1. Li4NiZn3 (space group P4/mmm), on the lattice of Mg4NiZn3: r2SCAN+rVV10 calculated energy band gap 0.00 eV
2. PbTe3 (lead telluride) (space group P4/mmm, No. 123), on the lattice of SnTe3: HSE06 calculated energy band gap 0.00 eV
3. InGaAl2Sb4 (indium gallium aluminum antimonide) (space group P-4m2, No. 115): HSE06 calculated energy band gap 1.15 eV
4. RbLiZnF6 (rubidium lithium zinc fluoride) (space group P312, No. 149): r2SCAN (remark: doubtful: a missing or small moment may come from starting with too little spin, or none) calculated energy band gap 0.00 eV
5. Sc2HfVO (space group P4/mmm): r2SCAN (remark: not the ground state) calculated energy band gap 0.00 eV
6. CoPt2Pd intermetallic (space group P4/mmm, No. 123): PBEsol calculated energy band gap 0.00 eV
7. GaAlS2Se (space group Cm, No. 8), +1% biaxial strain in the (100) plane: GW (G₀W₀@HSE06) calculated energy band gap 3.63 eV
8. CeCuOTe (space group P4/nmm, No. 129): r2SCAN (remark: doubtful: so small a gap may close between the k-points) calculated energy band gap 0.03 eV
9. Pd5Pt intermetallic (space group P4/mmm, No. 123): HSE06 calculated energy band gap 0.00 eV
10. MoPt2Cu intermetallic (space group P4/mmm, No. 123): MS-B86bl calculated energy band gap 0.00 eV
11. Cd2STe (space group Cm, No. 8): LDA (remark: doubtful: it relaxed to a cell whose proportions differ from the given one's by over 8%) calculated energy band gap 0.00 eV
12. SrCoSi (strontium cobalt silicide) (space group P4/nmm, No. 129): HISS+SOC calculated energy band gap 0.00 eV